Computed values

Compound, Symmetry, System, Method, Remark, Result
h-BN, -, Rh_B, HSE06 hybrid DFT, less sure for a partly filled d or f shell; the host's gap may be too narrow, (+/0) charge transition level above the VBM 1.26 eV; (+/0) charge transition level below the CBM 4.25 eV; (0/−) charge transition level above the VBM 3.75 eV; (0/−) charge transition level below the CBM 1.76 eV; (−/2−) charge transition level above the VBM 4.74 eV; (−/2−) charge transition level below the CBM 0.78 eV
O adatom defect on a suspended 1T-SnS2 monolayer, -, -, dielectric-dependent range-separated hybrid r2SCAN, the defect holds the carrier little better than the perfect sheet does; the same atoms are lower as another defect; one charge is never the lowest in HSE06 (negative U); such values missed their lab check, (+/0) charge transition level above the VBM 0.08 eV; (+/0) charge transition level below the CBM 3.50 eV; absolute (+1/0) transition level (vacuum level = 0) -7.94 eV
ZnInGaO4, R3m, Re on Zn's site, G₀W₀@r2SCAN + r2SCAN relaxation energies, "spin-orbit coupling matters here, and is left out; less sure for a partly filled d or f shell; a charge may not be stable; an unsure finite-size correction; the carriers may be the host's own; the host's gap may be too narrow; not converged with the cell's size; not checked against measurements", (5+/4+) charge transition level above the VBM 0.30 eV
orthorhombic GeSe, -, Ti_Ge, HSE06 hybrid DFT, less sure for a partly filled d or f shell; this method missed its lab check, (+/0) charge transition level above the VBM 0.56 eV; (+/0) charge transition level below the CBM 0.80 eV
3R-MoS2, R3m, C on Mo's site, DD-RSH-CAM, -, (0/−) charge transition level above the VBM 0.42 eV; (0/−) charge transition level below the CBM 0.96 eV; (−/2−) charge transition level above the VBM 0.96 eV; (−/2−) charge transition level below the CBM 0.42 eV
α-quartz O2Si, -, "nearest-neighbor F_O–F_i pair, ground-state structure at each charge state q", HSE06 hybrid DFT, the pair may not be bound; not checked against measurements, "(0/2−) charge transition level above the VBM 7.10 eV; dε(0/-2)/dP, referenced to the VBM -36 meV/GPa; pressure coefficient of E_C − ε(0/-2) 141 meV/GPa"
substitutional nitrogen impurity (N_O) in an amorphous oxide of Ga and Zn in the atomic ratio 1:1, -, "fourfold O site in the pristine host, with Ga at 1.89 Å and Zn at 1.94, 1.97 and 2.05 Å", HSE06 hybrid DFT, "a learned potential made the glass; not checked against measurements, and a related check on crystals missed; one site in one model", (+/−) charge transition level above the VBM 1.39 eV
alpha-Al2O3, R-3c, "C on Al's site next to C on Al's site, in its lowest form at each charge", DD-r2SCAN, not checked against measurements, "(3+/2+) charge transition level above the VBM 1.31 eV; dε(+3/+2)/dP, referenced to the VBM -15 meV/GPa; pressure coefficient of E_C − ε(+3/+2) 65 meV/GPa"
diamond cubic Si, Fd-3m, "nearest-neighbor Se_Si–v_Si pair, N↑ − N↓ equivalent to 1 μB at q = +1 and 2 μB at q = 0", HSE06 hybrid DFT, the spin is unsure, (+/0) charge transition level above the VBM 0.56 eV; (+/0) charge transition level below the CBM 0.58 eV
free-standing 2H-WS2 monolayer with P replacing one S atom and a neighbouring S atom missing from the same plane, -, -, dielectric-dependent range-separated hybrid r2SCAN, such values missed their lab check, (0/−) charge transition level above the VBM 1.06 eV; (0/−) charge transition level below the CBM 1.87 eV; absolute (0/-1) transition level (vacuum level = 0) -5.37 eV
tetragonal HfO4Si, I4_1/amd, "H_i, N↑ − N↓ equivalent to 1 μB at q = 0 and 0 μB at q = -1", HSE06 hybrid DFT, one charge is never the lowest (negative U), (0/−) charge transition level above the VBM 3.40 eV; (0/−) charge transition level below the CBM 3.84 eV
monoclinic Ga2O3, -, "nearest-neighbor F_O–v_Ga pair, ground-state structure at each charge state q", r2SCAN meta-GGA, not checked against measurements, "(−/2−) charge transition level above the VBM 1.24 eV; dε(-1/-2)/dP, referenced to the VBM 18 meV/GPa; pressure coefficient of E_C − ε(-1/-2) 27 meV/GPa"
rhombohedral AlLaO3, -, Ti_i, DD-RSH-CAM, a lower state may be missing; the guest may have taken a host atom's site; less sure for a partly filled d or f shell; r2SCAN misplaces the host's 4f levels; the host's gap may be too wide; this method missed its lab check, (4+/2+) charge transition level above the VBM 3.88 eV; (4+/2+) charge transition level below the CBM 2.50 eV
beta-Si3N4, P63/m, Au on Si's site, DD-RSH-CAM, "spin-orbit coupling matters here, and is left out; less sure for a partly filled d or f shell; a charge may not be stable; the carriers may be the host's own", (3+/+) charge transition level above the VBM 0.09 eV; (3+/+) charge transition level below the CBM 6.79 eV
cubic SeZn, -, Mg_i, r2SCAN with HSE06 band edges + a hydrogenic model with r2SCAN's band mass, a lower state may be missing; the host's gap may be too narrow, (2+/+) charge transition level above the VBM 2.34 eV; (2+/+) charge transition level below the CBM 0.08 eV; (+/0) charge transition level above the VBM 2.40 eV; (+/0) charge transition level below the CBM 0.02 eV
Cl on Se's site beside Cl on Se's site in the same plane in free-standing monolayer 2H-WSe2, -, -, r2SCAN+rVV10, such values missed their lab check, (2+/+) charge transition level above the VBM 0.18 eV; (2+/+) charge transition level below the CBM 1.52 eV; absolute (+2/+1) transition level (vacuum level = 0) -5.16 eV; (+/0) charge transition level above the VBM 0.91 eV; (+/0) charge transition level below the CBM 0.79 eV; absolute (+1/0) transition level (vacuum level = 0) -4.44 eV
tetragonal BaO3Ti, P4mm, Cu_Ba, DD-RSH-CAM, the perfect host is probably unstable at 0 K; less sure for a partly filled d or f shell; this method missed its lab check, (+/0) charge transition level above the VBM 0.76 eV; (+/0) charge transition level below the CBM 3.60 eV; (0/−) charge transition level above the VBM 3.95 eV; (0/−) charge transition level below the CBM 0.41 eV
cubic Y2O3, Ia-3, interstitial Ru, G₀W₀@r2SCAN + r2SCAN relaxation energies, a lower state may be missing; less sure for a partly filled d or f shell; an unsure finite-size correction; the host's gap may be too narrow; not converged with the cell's size; not checked against measurements, (3+/2+) charge transition level above the VBM 1.76 eV
triclinic HfO4Zr, P-1, "Cr_Hf, atomically ordered alloy", r2SCAN with HSE06 band edges, less sure for a partly filled d or f shell; the host's gap may be too narrow; this method missed its lab check, (2+/+) charge transition level above the VBM 0.92 eV; (2+/+) charge transition level below the CBM 4.46 eV; (+/0) charge transition level above the VBM 1.24 eV; (+/0) charge transition level below the CBM 4.13 eV; (0/−) charge transition level above the VBM 1.87 eV; (0/−) charge transition level below the CBM 3.51 eV
monoclinic HfO2, -, "Re_Hf, N↑ − N↓ equivalent to 3 μB at q = 0 and 2 μB at q = -1", DD-r2SCAN, -, (0/−) charge transition level above the VBM 5.16 eV; (0/−) charge transition level below the CBM 1.42 eV
cubic O3Sc2, Ia-3, "Mg_Sc, Wyckoff position 24d, coordinated by 6 O at an average distance of 2.12 Å", DD-RSH-CAM, the host's gap may be too wide; this method missed its lab check, (3+/+) charge transition level above the VBM 0.98 eV; (3+/+) charge transition level below the CBM 6.30 eV; (+/−) charge transition level above the VBM 1.92 eV; (+/−) charge transition level below the CBM 5.35 eV
zincblende GeSi, -, Pd_Ge, G₀W₀@r2SCAN + r2SCAN relaxation energies, less sure for a partly filled d or f shell; not converged with the cell's size; not checked against measurements, (0/−) charge transition level above the VBM 0.72 eV
wurtzite GaN, -, "Mo_Ga, N↑ − N↓ equivalent to 0 μB at q = +3 and 1 μB at q = +2", HISS, this method missed its lab check, (3+/2+) charge transition level above the VBM 0.97 eV; (3+/2+) charge transition level below the CBM 3.09 eV
YAl3N4, Cm, "Mn-for-Y substitution, ordered alloy", DD-RSH-CAM, less sure for a partly filled d or f shell; this method missed its lab check, (+/0) charge transition level above the VBM 1.16 eV; (+/0) charge transition level below the CBM 3.11 eV; (0/−) charge transition level above the VBM 2.13 eV; (0/−) charge transition level below the CBM 2.14 eV
W on Mo's site beside a vacancy of Se in free-standing monolayer 2H-MoSe2, -, -, r2SCAN+rVV10, such values missed their lab check, (0/−) charge transition level above the VBM 1.34 eV; (0/−) charge transition level below the CBM 0.23 eV; absolute (0/-1) transition level (vacuum level = 0) -4.24 eV
monoclinic As2Se3, P21/c, interstitial Ta, G₀W₀@r2SCAN + r2SCAN+rVV10 relaxation energies, "a lower state may be missing; spin-orbit coupling matters here, and is left out; less sure for a partly filled d or f shell; not converged with the cell's size; not checked against measurements", (+/−) charge transition level above the VBM 1.24 eV
B3 AlSb, -, N_Sb, DD-RSH-CAM, "a charge may not be stable; spin-orbit coupling matters here, and is left out", (−/2−) charge transition level above the VBM 1.56 eV; (−/2−) charge transition level below the CBM 0.23 eV
cubic Dy2O3, -, W_i, DD-RSH-CAM, "a lower state may be missing; spin-orbit coupling matters here, and is left out; less sure for a partly filled d or f shell; an unsure finite-size correction; the host's gap may be too wide; this method missed its lab check", (6+/5+) charge transition level above the VBM 2.26 eV; (6+/5+) charge transition level below the CBM 4.48 eV
wurtzite AlN, P63mc, "Ge on Al's site next to a vacancy of N, in its lowest form at each charge", HSE06 hybrid DFT, not checked against measurements, "(2+/+) charge transition level above the VBM 2.99 eV; dε(+2/+1)/dP, referenced to the VBM -6 meV/GPa; pressure coefficient of E_C − ε(+2/+1) 50 meV/GPa"
4H-CSi, -, "W_i, N↑ − N↓ equivalent to 0 μB at q = +4 and 1 μB at q = +3", HSE06 hybrid DFT, an unsure charge correction, (4+/3+) charge transition level above the VBM 0.16 eV; (4+/3+) charge transition level below the CBM 2.98 eV
zincite (OZn), -, Si_O, r2SCAN with HSE06 band edges + a hydrogenic model with r2SCAN's band mass, the host's gap may be too narrow, (2+/+) charge transition level above the VBM 2.41 eV; (2+/+) charge transition level below the CBM 0.13 eV; (+/0) charge transition level above the VBM 2.51 eV; (+/0) charge transition level below the CBM 0.03 eV
zinc-blende ZnS, F-43m, "N on S's site, in its lowest form at each charge", r2SCAN meta-GGA, one charge would lose its carrier to a band; not checked against measurements, "(0/−) charge transition level above the VBM -0.16 eV; dε(0/-1)/dP, referenced to the VBM -57 meV/GPa; pressure coefficient of E_C − ε(0/-1) 115 meV/GPa"